Computed values

compound, symmetry, case, method, remark, result
ordered PbS₀.₆₂₅Se₀.₃₇₅, No. 6, "neutral selenium-site vacancy (site 3 of 3), 32-atom cell", WC, -, net spin moment of the cell 0.000 μB; largest spin moment on one atom 0.000 μB
Sc2PdSi2, P4/mbm, "(100) surface, 9.5 Å film", r²SCAN+D3(BJ), -, work function 3.65 eV
In6GaN7, Imm2, "neutral O interstitial, 28-atom cell", DFT-r2SCAN, -, theoretical gap between filled and empty levels 0.000 eV
YSiO, No. 166, -, EV93, doubtful, mean electronic relative permittivity 9.546; long-wavelength refractive index (mean over directions) 3.090